DFT results

With DFT-HSE06, we obtain for a pair made of a Zr dopant on an Al site and a Hf dopant on an Al site (Zr_{Al}–Hf_{Al}) in w-AlN (charge 0, spin 1, about Cs symmetry, nucleus: Al with 4 N at 1.87 to 1.92 Å, 4.67 Å from the atom with the most spin) (remark: the ground state is unsure; the isotropic part lacks core polarization) a smallest-magnitude principal component of A(²⁷Al) of 8.34 MHz, a principal ²⁷Al hyperfine coupling of second-largest magnitude of 8.36 MHz and a largest-magnitude principal value of the ²⁷Al hyperfine tensor of 9.77 MHz.